First-principles data

1. GaZn$_2$SrSi (I4mm), uniaxial strain ∥ [100]: +0.8%: MACE-MPA-0 (machine-learned potential) (remark: without LO-TO splitting) highest phonon wavenumber at q = 0 (without LO–TO splitting) 292 1/cm
2. IrLaNaSr$_2$ (P4/mmm): PBEsol (remark: without LO-TO splitting) highest phonon wavenumber at q = 0 (without LO–TO splitting) 146 1/cm
3. WPt (Pmma): EAM (force field) (remark: without LO-TO splitting) highest phonon wavenumber at q = 0 (without LO–TO splitting) 150 1/cm
4. Ta$_2$ZrHfGe$_2$ (I4mm), uniaxial strain ∥ [110]: +1%, transverse dimensions constant: PBEsol (remark: without LO-TO splitting) highest phonon wavenumber at q = 0 (without LO–TO splitting) 241 1/cm
5. Cu$_3$Li (Pm$\bar{3}$m), sheared by +1.2% between the [110] and [001] axes: vdW-DF2 (remark: without LO-TO splitting) highest phonon wavenumber at q = 0 (without LO–TO splitting) 350 1/cm
6. NiTiSi (F$\bar{4}$3m): PBEsol (remark: without LO-TO splitting) highest phonon wavenumber at q = 0 (without LO–TO splitting) 343 1/cm
7. CuNbHf (P4/nmm): HSE12 (remark: without LO-TO splitting) highest phonon wavenumber at q = 0 (without LO–TO splitting) 243 1/cm
8. Mn$_2$Ge (P6$_3$/mmc), -1% (0001) biaxial strain: PBEsol (remark: without LO-TO splitting) highest phonon wavenumber at q = 0 (without LO–TO splitting) 321 1/cm
9. PdGeS$_4$ (P2/m): vdW-DF-cx (remark: without LO-TO splitting) highest phonon wavenumber at q = 0 (without LO–TO splitting) 351 1/cm
10. Cu$_4$TiAgPt$_4$ (Pmmm): PBEsol (remark: without LO-TO splitting) highest phonon wavenumber at q = 0 (without LO–TO splitting) 269 1/cm
11. Al (aluminum) (P6/mmm): HSE06 (remark: without LO-TO splitting) highest phonon wavenumber at q = 0 (without LO–TO splitting) 335 1/cm
12. Ga$_4$InP$_5$ (I$\bar{4}$): r²SCAN (remark: without LO-TO splitting) highest phonon wavenumber at q = 0 (without LO–TO splitting) 381 1/cm